rev-vdW-DF2 predicts that cyclo[C(CHCH2)CCCHCH] adsorbed on Ru(10-15) has a Bader charge on the adsorbate (net) of -0.97 e, a ΔΦ (after minus before adsorption) at one adsorbate per 1.35 nm² of -0.43 eV and a highest-frequency harmonic mode of the adsorbate of 3103 cm^-1.
rev-vdW-DF2 predicts that atomic O adsorbed on Mo(110) precovered with 1.7 (CH3)3CN per nm² (1.75 nm² cell) has a Bader charge on the adsorbate (net) of -1.09 e, a ΔΦ_ads of 0.00 eV and a highest-frequency harmonic mode of the adsorbate of 479 cm^-1.